DFT results

monoclinic AuAlS₂ [C2/c, #15], -1.5% biaxial strain in the (001) plane
functional: r2SCAN
lattice constant a: 14.29 Å
lattice constant b: 3.501 Å
lattice constant c: 6.195 Å
density: 6.399 g/cm³
mean distance to the nearest neighbour: 2.327 Å
shortest distance from Al to its first shell of neighbours: 2.356 Å

orthorhombic SrCd₂O₃ [Immm, #71]
functional: HSE03
calculated band gap: 1.1 eV

orthorhombic ZrVWSi₆ [Fmm2, #42]
functional: PET-MAD-S 1.6 (machine-learned potential)
energy of formation: -0.3 eV/atom

Ti2RhAl5 [Cmmm]
functional: r2SCAN
density: 4.601 g/cm³
mean distance to the nearest neighbour: 2.685 Å
lattice constant a: 7.711 Å
lattice constant b: 7.981 Å
lattice constant c: 3.913 Å
mean distance from the Rh site to its 12 nearest neighbours: 2.765 Å

monoclinic Zr₂TiSSe₅ [Cm, #8], at 0.5 GPa
functional: HSE06+D3(BJ)
calculated band gap: 0.4 eV

BaLaTe2 [R-3m], +2% biaxial strain in the (0001) plane, other dimensions held
functional: HSE06
lowest optical phonon at the zone centre (negative if imaginary): 77.18 cm⁻¹

rhombohedral Sr₂NiGe [R3m, #160]
functional: OFR2
energy of formation: -0.4 eV/atom

monoclinic ordered GaP₀.₅As₀.₅ [Cm, #8]
functional: r2SCAN+rVV10
volume: 21 Å³/atom